HSE predicts that Ba2AuAs (R-3m) (in the Ba2AuP lattice) has a calculated minimum direct energy gap of 0.994 eV.
r²SCAN gives InAl2P3 (I-4m2) (+3% uniaxial strain along [001], other dimensions held) a calculated minimum direct energy gap of 2.178 eV.